Formula	Case	Method	Remark	2D polarisation P_∥ parallel to the layer [pC/m]	Effective charge per metal atom averaged over the polar displacement [e]
an SnS-type monolayer of SiSe	relaxed from a polar start	DFT-PBEsol	not checked against measurements; the polarization's branch is taken from another method; another form is lower than the polar one	372	6.2